DFT results

Formula	Symmetry	Case	Method	Result
niobium disilicide	P3112	-	r2SCAN meta-GGA	density of states within about 0.4 eV of the Fermi level 0.301 states/eV per atom
ZrTaW4	P63mc	-	DFT (PBEsol)	density of states within about 0.4 eV of the Fermi level 0.629 states/eV per atom; energy of mixing from TaW2 and ZrW2 in the P63/mmc structure -5.988 meV/atom
RuFe2Ga	F-43m	neutral antisite ruthenium on the iron sublattice (next to 4 Fe and 4 Ru), 32-atom simulation cell	DFT (PBEsol)	density of states within about 0.4 eV of the Fermi level 1.060 states/eV per atom; spin polarisation near the Fermi level 5.16 %; net spin moment of the cell 36.32 μB; largest spin moment on one atom 2.595 μB
ordered WGe0.5Si1.5	P21/m	germanium-site arsenic, 1 of 4 replaced	optB88-vdW	density of states within about 0.4 eV of the Fermi level 0.186 states/eV per atom
Pt2PdGe	Fmmm	-	r2SCAN+SOC	density of states within about 0.4 eV of the Fermi level 0.333 states/eV per atom
Y2Ni2Ga	Immm	nickel-site iron, 1 of 12 replaced	DFT (PBEsol)	density of states within about 0.4 eV of the Fermi level 0.802 states/eV per atom; spin polarisation near the Fermi level -3.25 %; largest spin moment on one atom 1.245 μB
ordered Hf0.5Zr0.5As0.5P0.5	P-6m2	-	SG4	density of states within about 0.4 eV of the Fermi level 0.278 states/eV per atom
TiTe4	P4/mcc	-	DFT (PBEsol)	density of states within about 0.4 eV of the Fermi level 0.323 states/eV per atom; shear modulus (Hill average) 22.76 GPa; Young's modulus (Hill average) 56.48 GPa; elastic constant C11 88.04 GPa; elastic constant C12 15.81 GPa; elastic constant C13 22.65 GPa
Zr4V3Fe3W2	R-3m	-	DFT (PBEsol)	density of states within about 0.4 eV of the Fermi level 1.190 states/eV per atom; spin polarisation near the Fermi level -7.57 %; largest spin moment on one atom 0.914 μB
K2LaRuO6	Fm-3m	Rb substituting for K, 1 in 6	DFT (PBEsol)	density of states within about 0.4 eV of the Fermi level 0.474 states/eV per atom
TiCoSi	P-62m	-	HSE12	density of states within about 0.4 eV of the Fermi level 0.277 states/eV per atom
NbRhNi4	F-43m	niobium-site chromium, 1 of 4 replaced	mBEEF	density of states within about 0.4 eV of the Fermi level 0.931 states/eV per atom; spin polarisation near the Fermi level -17.78 %; net spin moment of the cell 10.86 μB; largest spin moment on one atom 3.225 μB